DFT results

When a neutral Zr-on-Ge antisite in ZrGe2Si3N8 [Imm2] (28-atom cell, from the pure elements) is calculated with AM05 (remark: doubtful: it includes the strain energy of another functional's geometry), the defect formation energy is -2.01 eV.
When a neutral Ge vacancy in magnesium orthogermanate [Fddd, orthorhombic] (28-atom supercell, elemental reference states) is calculated with HSE06 (remark: doubtful: it includes the strain energy of another functional's geometry), the defect formation energy is 11.98 eV.
When a neutral Cu interstitial in MnIn2SnO6 [R-3] (30-atom cell, from the pure elements) is calculated with r²SCAN+rVV10 (remark: not the ground state; doubtful: it includes the strain energy of another functional's geometry), the defect formation energy is 2.22 eV.
We ran mBEEF on neutral Al on the Cr site (site 1 of 4) in AlCr$_8$Zr$_3$ [P3m1, trigonal] (36-atom supercell, elemental reference states) (remark: doubtful: it includes the strain energy of another functional's geometry) and found that its defect formation energy is -1.04 eV.